Simulation summary

[DD-r2SCAN] wurtzite gallium nitride, N-site Ge (GeN), most stable configuration of each charge state (remark: not checked against measurements): lowest principal elastic dipole moment at charge +1 and E_F = E_v (positive sign: defect expands the lattice) = 20.5 eV, middle eigenvalue of the elastic dipole tensor, charge state +1, E_F at the valence band maximum (positive for lattice expansion) = 20.5 eV, P_1 in the +1 charge state for E_F = E_v (elastic dipole principal values ordered P_1 ≥ P_2 ≥ P_3, positive for dilatation of the crystal) = 27.6 eV
[DFT (r2SCAN)] 3C-SiC [F-43m], interstitial Sn, in the lowest form on its migration path (remark: a rival form or path lies close; not checked against measurements): lowest principal elastic dipole moment at charge +4 and E_F = E_v (positive sign: defect expands the lattice) = 28.1 eV, middle eigenvalue of the elastic dipole tensor, charge state +4, E_F at the valence band maximum (positive for lattice expansion) = 28.4 eV, P_1 in the +4 charge state for E_F = E_v (elastic dipole principal values ordered P_1 ≥ P_2 ≥ P_3, positive for dilatation of the crystal) = 28.4 eV
[DD-r2SCAN] beta-silicon nitride, C–H defect pair (C_Si–Hᵢ), most stable configuration of each charge state (remark: not checked against measurements): lowest principal elastic dipole moment at charge -1 and E_F = E_v (positive sign: defect expands the lattice) = -16.5 eV, middle eigenvalue of the elastic dipole tensor, charge state -1, E_F at the valence band maximum (positive for lattice expansion) = -5.0 eV, P_1 in the -1 charge state for E_F = E_v (elastic dipole principal values ordered P_1 ≥ P_2 ≥ P_3, positive for dilatation of the crystal) = 4.9 eV
[DFT (PBEsol)] disilicon dinitride oxide [#36], interstitial Sn (Snᵢ), most stable configuration on the diffusion path (remark: not checked against measurements): lowest principal elastic dipole moment at charge +2 and E_F = E_v (positive sign: defect expands the lattice) = 0.3 eV, middle eigenvalue of the elastic dipole tensor, charge state +2, E_F at the valence band maximum (positive for lattice expansion) = 1.7 eV, P_1 in the +2 charge state for E_F = E_v (elastic dipole principal values ordered P_1 ≥ P_2 ≥ P_3, positive for dilatation of the crystal) = 8.7 eV
[DD-r2SCAN] hafnium oxide [#29], Si–O defect pair (Si_Hf–Oᵢ), most stable configuration of each charge state (remark: not checked against measurements): lowest principal elastic dipole moment at charge -2 and E_F = E_v (positive sign: defect expands the lattice) = -1.5 eV, middle eigenvalue of the elastic dipole tensor, charge state -2, E_F at the valence band maximum (positive for lattice expansion) = 7.3 eV, P_1 in the -2 charge state for E_F = E_v (elastic dipole principal values ordered P_1 ≥ P_2 ≥ P_3, positive for dilatation of the crystal) = 28.7 eV
[DD-r2SCAN] 2H-aluminum nitride, interstitial C (Cᵢ), most stable configuration of each charge state (remark: not checked against measurements): lowest principal elastic dipole moment at charge +1 and E_F = E_v (positive sign: defect expands the lattice) = 12.5 eV, middle eigenvalue of the elastic dipole tensor, charge state +1, E_F at the valence band maximum (positive for lattice expansion) = 15.0 eV, P_1 in the +1 charge state for E_F = E_v (elastic dipole principal values ordered P_1 ≥ P_2 ≥ P_3, positive for dilatation of the crystal) = 25.6 eV
[DFT (r2SCAN)] zinc-blende SiGe [#216], Si-site Mn (MnSi), atomically ordered alloy, global-minimum geometry for each charge state q (remark: not checked against measurements): minimum principal component of the elastic dipole tensor for q = 0 (positive = expansive) = -0.1 eV, second-largest principal component of the elastic dipole tensor for charge state 0 (positive if the defect expands the lattice) = -0.1 eV, maximum eigenvalue of the elastic dipole tensor P_ij for q = 0 (positive = expansive) = 6.7 eV
[hybrid DFT (HSE06)] monoclinic zirconia, Al–vacancy defect pair (AlZr–VO), most stable configuration of each charge state (remark: not checked against measurements): lowest principal elastic dipole moment at charge +1 and E_F = E_v (positive sign: defect expands the lattice) = -12.8 eV, middle eigenvalue of the elastic dipole tensor, charge state +1, E_F at the valence band maximum (positive for lattice expansion) = -5.8 eV, P_1 in the +1 charge state for E_F = E_v (elastic dipole principal values ordered P_1 ≥ P_2 ≥ P_3, positive for dilatation of the crystal) = 1.4 eV
[DD-r2SCAN] HfZrO4 [Pc], Al on Hf's site next to F on O's site, an ordered alloy, in its lowest form at each charge (remark: the supercell may bias an open shell's anisotropy; not checked against measurements): lowest principal elastic dipole moment at charge -1 and E_F = E_v (positive sign: defect expands the lattice) = -1.9 eV, middle eigenvalue of the elastic dipole tensor, charge state -1, E_F at the valence band maximum (positive for lattice expansion) = 1.0 eV, P_1 in the -1 charge state for E_F = E_v (elastic dipole principal values ordered P_1 ≥ P_2 ≥ P_3, positive for dilatation of the crystal) = 5.5 eV
[DD-r2SCAN] bixbyite indium oxide, Al–C defect pair (AlIn–CO), most stable configuration of each charge state (remark: not checked against measurements): lowest principal elastic dipole moment at charge +2 and E_F = E_v (positive sign: defect expands the lattice) = 0.4 eV, middle eigenvalue of the elastic dipole tensor, charge state +2, E_F at the valence band maximum (positive for lattice expansion) = 8.4 eV, P_1 in the +2 charge state for E_F = E_v (elastic dipole principal values ordered P_1 ≥ P_2 ≥ P_3, positive for dilatation of the crystal) = 18.1 eV
[DFT (PBEsol)] silicon-I, interstitial Ni (Niᵢ), most stable configuration on the diffusion path (remark: a rival form or path lies close; the same calculation in r2SCAN missed its lab check): minimum principal component of the elastic dipole tensor for q = 0 (positive = expansive) = 1.5 eV, second-largest principal component of the elastic dipole tensor for charge state 0 (positive if the defect expands the lattice) = 1.5 eV, maximum eigenvalue of the elastic dipole tensor P_ij for q = 0 (positive = expansive) = 2.7 eV
[DFT (r2SCAN)] quartz (silica) [#154], O-site Br (BrO), most stable configuration of each charge state (remark: not checked against measurements): lowest principal elastic dipole moment at charge +1 and E_F = E_v (positive sign: defect expands the lattice) = 1.8 eV, middle eigenvalue of the elastic dipole tensor, charge state +1, E_F at the valence band maximum (positive for lattice expansion) = 3.8 eV, P_1 in the +1 charge state for E_F = E_v (elastic dipole principal values ordered P_1 ≥ P_2 ≥ P_3, positive for dilatation of the crystal) = 10.5 eV